DFT results

When Ti2TaNiPd2Ge3 (Amm2) is calculated with r2SCAN (remark: doubtful: it includes the strain energy of another functional's geometry), the mixing enthalpy with respect to Amm2 Ti₂TaPd₃Ge₃ and Amm2 Ti₂TaNi₃Ge₃ is 2.783 meV per atom.